ωB97X-D3(BJ) run on gaseous GaI3⁺, doublet, cation of: gallium triiodide finished: shortest Ga–I bond length (central atom to ligand) = 2.371 Å, largest Ga–I separation between centre and ligand = 2.487 Å, smallest angle subtended at gallium by two bonded iodine atoms = 82 °, θ_max(I–Ga–I) = 139 °